formula & symmetry & system & functional & remark & result \\
\hline
Mg1 Sb2 Sn1 & Pna2_1 & - & DFT-HSE06 & - & computed band gap 1.1 eV \\
Ga1 La1 Mg1 Te4 & Pnma & - & r2SCAN+rVV10 & - & computed band gap 1.3 eV \\
Ge3 Ru16 Sb4 Sc2 V6 Zn1 & R-3m & double counting: fixed, bands: r2scan, kelvin: 600 & r2SCAN+DMFT at 600 K with a fixed double counting, paramagnetic & - & E_g (DMFT, paramagnetic) 0.0 eV; max. long-lived local moment m_z (DMFT, PM phase) 0.80 μ_B; largest instantaneous local magnetic moment along one axis from DMFT 1.91 μ_B \\
Ca2TeBr2 & P-3m1 & - & DFT-HSE06 & - & computed band gap 3.4 eV \\
Al1 In2 N2 & P2_1 & - & DFT-r2SCAN & - & mean atomic volume 16 Å3/atom \\
kravtsovite (PdAg2S) & - & - & G0W0 from HSE06 with spin-orbit coupling & - & signed inversion gap at the G0W0 level (negative when bands are inverted) -0.48 eV; energy margin of the topological classification (G0W0) 0.48 eV; lasting inversion energy from one-shot GW -0.48 eV \\
Ag1 O5 Sm1 U1 & C2/m & - & DFT-r2SCAN & 4f moments left out; the magnetic order is undecided & maximum on-site magnetic moment 0.69 μ_B; saturation magnetization 0.00 T; Fermi-level spin polarization magnitude 100 %; ferromagnetic stabilization energy relative to the lowest competing magnetic order 0.0 meV per magnetic atom \\
Cr1 Ge2 V1 & Pnma & no spin & DFT-r2SCAN & - & heat of formation 0.0 eV/atom \\
Ba3 Mo2 O9 Zr1 & C2 & - & r2SCAN+U & - & heat of formation -3.0 eV/atom \\
Cd1 Pd2 Rh2 Zn3 & P4/mmm & - & DFT-r2SCAN & - & total magnetic moment per atom 0.0 μB per atom \\
Co3 Mn2 Ni1 Si3 & P6_3/mcm & (10-12) surface & DFT-r2SCAN & - & E_vac − E_F 4.5 eV \\
Ge1 Mn1 N3 Zr1 & C2 & - & DFT-r2SCAN & - & mean atomic volume 12 Å3/atom \\
Bi2 Se6 Te1 & P2_1 & - & r2SCAN+rVV10 & - & total magnetic moment per atom 0.0 μB per atom \\
Cu3 La1 Sb2 & Cmcm & - & r2SCAN+rVV10 & - & total magnetic moment per atom 0.0 μB per atom \\
Co2 Ru1 Y2 & C2/c & double counting: fixed, bands: r2scan, kelvin: 600 & r2SCAN+DMFT at 600 K with a fixed double counting & - & magnetic-ion share of the DMFT DOS at the gap edge where that share is smaller (0 if gapless or if a wide band sets the gap) 0.00 % \\
Co5 La4 Ru1 & C2 & - & DFT-r2SCAN & - & density 7.73 g/cm3; decomposition energy ΔE_d (compound minus competing phases) 73 meV/atom; energy of cohesion 4.62 eV/atom; Fermi-level density of states 0.75 per eV per atom \\